Within DFT (PBEsol), the migration of a substitutional Rh impurity atom into a neighboring V_Ta in Ta (Im3̄m) (migration path of 2.86 Å, initial-to-final site vector (0.5, 0.5, 0.5) in crystal coordinates) (remark: not checked against measurements) is found to have an energy barrier E_b of 1.27 eV.

Within DFT (PBEsol), the migration of a substitutional Mo impurity atom into a neighboring V_W in W (Im3̄m) (migration path of 2.74 Å, initial-to-final site vector (0.5, 0.5, 0.5) in crystal coordinates) (remark: not checked against measurements) is found to have an energy barrier E_b of 1.64 eV.

Within DFT (PBEsol), the migration of a substitutional Pt impurity atom into a neighboring V_Ru in Ru (P6₃/mmc) (migration path of 2.7 Å, initial-to-final site vector (1, 1, 0) in crystal coordinates) (remark: not checked against measurements) is found to have an energy barrier E_b of 2.31 eV.

Within DFT (r2SCAN), the jump of one solute Ti atom into a neighboring Cu vacancy in Cu (Fm-3m) (2.53 Å jump with fractional vector 0, 0.5, 0.5) (remark: not checked against measurements) is found to have an energy barrier E_b of 0.43 eV.

The hop of a host Si atom into an adjacent Si vacancy in TiSi₂ (Cmcm) (Si(4c) → Si(4c) jump between equivalent sites, d = 2.51 Å, fractional displacement (0.5, 0, 0.5), site with nearest neighbor Si at 2.51 Å) was studied in RPBE (remark: not checked against measurements), where its energy barrier E_b equals 0.53 eV.

Within DFT (PBEsol), the hop of a host Rh atom into an adjacent Rh vacancy in Rh₂Si (Pnma) (jump distance 2.8 Å, (Δx, Δy, Δz) = (-0.18, -0.5, -0.23) fractional, start: Rh on 4c, d_NN(Rh-Si) = 2.47 Å, end: Rh on 4c, d_NN(Rh-Si) = 2.39 Å) (remark: not checked against measurements) is found to have an energy barrier E_b of 1.69 eV and a saddle-point energy relative to the final state of the forward jump of 1.66 eV.

Within DFT (PBEsol), the jump of one solute Al atom into a neighboring Mo vacancy in Mo (Im-3m) (2.73 Å jump with fractional vector 0.5, 0.5, 0.5) (remark: not checked against measurements) is found to have an energy barrier E_b of 0.66 eV.

Within DFT (r2SCAN), the jump of one solute Ta atom into a neighboring Al vacancy in Al (Fm-3m) (2.83 Å jump with fractional vector 0, 0.5, 0.5) (remark: not checked against measurements) is found to have an energy barrier E_b of 1.85 eV.